Computed values

When a substitutional F impurity at the O site neighboring a substitutional C impurity at the O site in ordered Hf0.5Zr0.5O2 (Pc) (polar orthorhombic phase, Hf and Zr in alternate (001) planes, charge 0, spin 1/2, on the O site with 1 Hf and 2 Zr at a mean 2.11 Å and the O site with 2 Hf and 2 Zr at a mean 2.19 Å, about C1 symmetry, nucleus: Zr with 6 O at 2.04 to 2.32 Å and 1 C at 2.22 Å, 2.22 Å from the atom with the most spin) is calculated with PBEsol on HSE06 geometries (remark: this charge is never the stable one), the quadrupole coupling eQVzz/h of ⁹¹Zr is -20.7 MHz and the net spin on the atom (in its Voronoi cell) is 0.062 electrons.

When a substitutional N impurity at the O site neighboring a substitutional Mg impurity at the Zr site in monoclinic zirconium dioxide (P2_1/c) (charge +2, spin 1/2, on the O site with 3 Zr at a mean 2.09 Å, about C1 symmetry, nucleus: Zr with 6 O at 2.00 to 2.30 Å and 1 N at 2.63 Å, 2.63 Å from the atom with the most spin) is calculated with DFT-HSE06, the quadrupole coupling eQVzz/h of ⁹¹Zr is 56.0 MHz, the field-gradient asymmetry η is 0.36, the net spin on the atom (in its Voronoi cell) is 0.025 electrons, the net p spin on the atom (in its PAW sphere) is 0.001 electrons, the net d spin on the atom (in its PAW sphere) is 0.015 electrons and the net f spin on the atom (in its PAW sphere) is 0.001 electrons.